- MgSb2O6 (Cmmm): PBEsol+D3(BJ) (remark: doubtful: it includes the strain energy of another functional's geometry) energy difference ΔE with respect to the P42/mnm ordered configuration 70.20 meV per atom